Ti$_4$CoGe (P4/mcc) / r²SCAN / first-neighbor distance r(Ti–Co) 2.52 angstrom / Ge–Ge nearest-neighbor distance 2.56 angstrom
RbInICl (R3m) / r2SCAN+rVV10 / electron effective mass m$_n$* (density of states) 0.38 m_0 / N$_C$ (300 K) 5.8e+18 cm^-3 / energy separation to the next conduction band 1.84 eV / effective mass (holes) 1.7 m_0 / density of states effective mass of holes 4.9 m_0 / valence-band effective DOS at room temperature 2.7e+20 cm^-3
Y$_2$Te (C2/m) / r2SCAN+rVV10 / average volume per atom 29.1 Å³/atom
HfPdAl$_2$ (Cmcm) / r²SCAN / Drude plasma frequency 4.05 eV / r.m.s. Fermi speed 5.75 ×10⁵ m/s / ρ·λ 18.1 ×10⁻¹⁶ Ω m² / lowest plasma frequency ω$_p$ 3.79 eV / largest intraband plasma frequency 4.40 eV / product of resistivity and electron mean free path along the most favourable axis 15.2 ×10⁻¹⁶ Ω m²
BaRuIrAs$_2$ (I$\bar{4}$m2) / r²SCAN / calculated band gap with SOC 0.00 eV
Ba$_2$AgAu (Amm2) / r²SCAN / n(Ba 5p) per atom summed over filled states 6.0 / E$_F$-referenced center of mass of the occupied Ba 5p partial DOS -14.40 eV / n(Ag 4d) per atom summed over filled states 9.9 / E$_F$-referenced center of mass of the occupied Ag 4d partial DOS -5.06 eV / n(Au 5d) per atom summed over filled states 9.8 / E$_F$-referenced center of mass of the occupied Au 5d partial DOS -4.52 eV
YRhIn (P$\bar{6}$2m) / r²SCAN (remark: metallic, and in good metals electrons carry most of the heat) / B/G 3.40 / longitudinal sound velocity 4.29 km s⁻¹ / sound velocity v$_T$ (shear mode) 1.97 km s⁻¹ / average speed of sound 2.22 km s⁻¹ / Debye temperature θ$_D$ 239 K / minimum lattice thermal conductivity 0.60 W m-1 K-1
LaMo$_2$O$_6$ (P2$_1$) / r2SCAN+U shifted to the HSE06 gap / calculated offset of the absorption onset above the band gap 0.05 eV / energy at which direct absorption first reaches 10 per micrometre 2.05 eV / direct contribution to the absorption coefficient at 589 nm 17 per μm / photovoltaic efficiency limit of a 0.5 μm film from direct optical transitions 24.9 %
K$_2$Ag (P6/mmm) / r²SCAN / principal EFG component V$_{zz}$ at the K site -0.58 ×10²¹ V/m² / η of the EFG at K 0.00 / absolute value of the nuclear quadrupole coupling constant of potassium 0.839 MHz / max. NQR freq. (K) 0.419 MHz / principal EFG component V$_{zz}$ at the Ag site 0.30 ×10²¹ V/m² / η of the EFG at Ag 0.00
Y$_2$FeGe$_2$ (C2/m) / r²SCAN / incompressibility 88 GPa
Cs3Sn2GeBr9 (P-3m1) / r2SCAN+rVV10 / calculated E$_g$^dir 0.47 eV / calculated band gap with SOC 0.19 eV
Cs$_2$LaGaCl$_6$ (Fm$\bar{3}$m) / r2SCAN+rVV10 / calculated E$_g$^dir 3.40 eV